| compound | symmetry | system | theory | remark | formation energy [eV] |
|---|---|---|---|---|---|
| Ni2CoW | I-4m2 | neutral missing Ni atom (site 1 of 2), relative to the pure elements, supercell of 32 atoms | r²SCAN | - | 1.69 |
| Cu2NiSr | R3m | neutral missing Sr atom, relative to the pure elements, supercell of 32 atoms | HSE06 | doubtful: it includes the strain energy of another functional's geometry | 2.43 |
| AlMnSc | Imma | neutral antisite Sc on the Al sublattice, relative to the pure elements, supercell of 36 atoms | MACE-MPA-0 (machine-learned potential) | - | 1.52 |
| CoTiSi | P4/nmm | neutral antisite Ti on the Si sublattice, relative to the pure elements, supercell of 24 atoms | PBEsol | - | 3.01 |
| RbGeSbBr6 | P312 | neutral F interstitial, relative to the pure elements, supercell of 27 atoms | AM05 | doubtful: it includes the strain energy of another functional's geometry | -0.32 |
| Al4In2AsSb5 | P1 | neutral missing Al atom (site 1 of 4), relative to the pure elements, supercell of 24 atoms | SCAN | doubtful: it includes the strain energy of another functional's geometry | 2.98 |
| Pt2SSe3 | - | neutral missing Se atom (site 6 of 6) in a sheet, relative to the pure elements, supercell of 36 atoms | r²SCAN+SOC | doubtful: it includes the strain energy of another functional's geometry | 2.13 |
| Au3Rb2CsAs2 | R-3m | neutral antisite Cs on the Rb sublattice, relative to the pure elements, supercell of 32 atoms | HSE06 | doubtful: it includes the strain energy of another functional's geometry | 0.05 |
| Pd9Zr2Mg | P4/mmm | neutral antisite Zr on the Pd sublattice (site 3 of 4), relative to the pure elements, supercell of 24 atoms | PBEsol | - | 1.62 |
| Ba2AgZn4Ge3 | P-4m2 | neutral Ag vacancy, 40-atom cell, from the pure elements | MS-PBEl | doubtful: it includes the strain energy of another functional's geometry | 0.27 |
| Sr3IrO6 | P21/c | neutral Sr vacancy (8-fold site), 40-atom cell, from the pure elements | SOGGA | not the ground state; doubtful: it includes the strain energy of another functional's geometry | 6.56 |
| NbHfO4 | P-42_1m | neutral missing Hf atom, relative to the pure elements, supercell of 24 atoms | PET-OMat-S (machine-learned potential) | - | 4.02 |